DFT results

When the CuPtSb(001) surface (space group Cmce) (6.4 Å thin film) is calculated with HISS (remark: doubtful), the work function is 4.8 eV.

When the (010) surface of GaAl4PAs4 (space group Imm2) (10.0 Å film) is calculated with HSEsol, the ionization potential is 5.8 eV.

We ran DFT (r2SCAN) on Al2Ga4NP3As2 (space group Pm) and found that its energy of formation is -0.5 eV per atom.

When the Rb2CaZn2S4(010) surface (space group C2/m) (7.9 Å thin film) is calculated with N12-SX, the electron affinity is 2.2 eV.

When BaMg2AgSi (space group I4mm) is calculated with hybrid DFT (HSE06), the density of states within about 0.4 eV of the Fermi level is 0.380 states/eV per atom.

We ran DFT (LDA) on Mg4Ce2PtCu (space group Amm2) and found that its calculated band gap is 0.0 eV.

When Pb(Sn) in Rh7Sn (space group Fm-3m) (1-in-4 replacement) is calculated with WC, the density of states within about 0.4 eV of the Fermi level is 1.149 states/eV per atom.

When the (11-20) surface of RbLaS2 (space group R-3m) (8.5 Å film) is calculated with SCAN+rVV10, the ionization potential is 4.6 eV.